{"compound": "amorphous SiO2 with 4.1 OH per nm²", "system": "trichloro(cyclopentadienyl)hafnium adsorbed on a full inhibitor layer of bis(dimethylamino)dimethylsilane (bound by SiMe2(NMe2)2 + H* → SiC4H12N* + C2H7N; 2.1 per nm²), less one molecule per cell,, 1.45 nm² cell", "method": "transition-state theory on rev-vdW-DF2//r2SCAN+rVV10", "remark": "not checked against measurements; one patch of a glass that a learned potential made; the reference layer relaxed to a lower form; the slab has a lower form; with estimated vibrations", "Arrhenius activation energy for molecular desorption (250 °C) [eV]": 0.55, "decadic logarithm of the molecular desorption rate constant in s⁻¹ at 150 °C": 11.2, "decadic logarithm of the molecular desorption rate constant in s⁻¹ at 250 °C": 12.4}
{"compound": "NH2/NH-terminated amorphous Si3N4 (4.3 NH2/nm², 4.3 NH/nm²)", "system": "dicarbonyl(cyclopentadienyl)(ethyl)ruthenium adsorbed on a full inhibitor layer of acetic acid (bound by AcOH + NH2* → C2H3O2* + NH3; 4.3 per nm²), in-plane cell area 1.16 nm²", "method": "transition-state theory on r2SCAN+rVV10", "remark": "not checked against measurements; one patch of a glass that a learned potential made; the slab has a lower form; with estimated vibrations", "Arrhenius activation energy for molecular desorption (250 °C) [eV]": 0.73, "log10 of the prefactor of molecular desorption in s⁻¹ at 250 °C": 17.9, "decadic logarithm of the molecular desorption rate constant in s⁻¹ at 150 °C": 9.3, "decadic logarithm of the molecular desorption rate constant in s⁻¹ at 250 °C": 10.9, "decadic logarithm of the molecular desorption rate constant in s⁻¹ at 350 °C": 12.1}
{"compound": "bare Ru(0001)", "system": "(cyclopentadienyl)tris(dimethylamido)hafnium adsorbed on a full inhibitor layer of trichloro(propyl)silane (bound by Si(nPr)Cl3 → SiC3H7Cl* + 2 Cl*; 1.3 per nm²), less one molecule per cell,, 1.57 nm² cell", "method": "transition-state theory on optB88-vdW//r2SCAN+rVV10", "remark": "not checked against measurements; the inhibitors move aside, over an unknown barrier; with estimated vibrations", "Arrhenius activation energy for molecular desorption (250 °C) [eV]": 3.07, "decadic logarithm of the molecular desorption rate constant in s⁻¹ at 150 °C": -12.7, "decadic logarithm of the molecular desorption rate constant in s⁻¹ at 250 °C": -5.7, "decadic logarithm of the molecular desorption rate constant in s⁻¹ at 350 °C": -1.0}
{"compound": "amorphous Al2O3 with 7.2 OH/nm²", "system": "pyridine adsorbed, in-plane cell area 1.11 nm²", "method": "transition-state theory on optB88-vdW//r2SCAN+rVV10", "remark": "not checked against measurements; includes a surface proton's move; one patch of a glass that a learned potential made; the slab has a lower form", "Arrhenius activation energy for molecular desorption (250 °C) [eV]": 1.34, "decadic logarithm of the molecular desorption rate constant in s⁻¹ at 150 °C": 1.1, "decadic logarithm of the molecular desorption rate constant in s⁻¹ at 250 °C": 4.2, "decadic logarithm of the molecular desorption rate constant in s⁻¹ at 350 °C": 6.3, "decadic logarithm of the molecular desorption rate constant in s⁻¹ at 450 °C": 7.7}
{"compound": "amorphous HfO2 with 6.7 OH/nm²", "system": "dimethylbis(methylcyclopentadienyl)hafnium adsorbed, in-plane cell area 1.19 nm²", "method": "transition-state theory on HSE06-D3(BJ)//r2SCAN+rVV10", "remark": "not checked against measurements; crowded by its periodic images; one patch of a glass that a learned potential made", "Arrhenius activation energy for molecular desorption (250 °C) [eV]": 1.60, "decadic logarithm of the molecular desorption rate constant in s⁻¹ at 150 °C": -1.0, "decadic logarithm of the molecular desorption rate constant in s⁻¹ at 250 °C": 2.7, "decadic logarithm of the molecular desorption rate constant in s⁻¹ at 350 °C": 5.1, "decadic logarithm of the molecular desorption rate constant in s⁻¹ at 450 °C": 6.9}
{"compound": "clean W(110) surface", "system": "tetrakis(dimethylamido)zirconium adsorbed on a full inhibitor layer of aniline (bound by aniline → C6H6N* + ½ H2; 2.0 per nm²), in-plane cell area 1.48 nm²", "method": "transition-state theory on optB88-vdW//r2SCAN+rVV10", "remark": "not checked against measurements; its electronic state is in doubt; with estimated vibrations", "Arrhenius activation energy for molecular desorption (250 °C) [eV]": 1.02, "decadic logarithm of the molecular desorption rate constant in s⁻¹ at 150 °C": 6.8, "decadic logarithm of the molecular desorption rate constant in s⁻¹ at 250 °C": 9.2, "decadic logarithm of the molecular desorption rate constant in s⁻¹ at 350 °C": 10.7}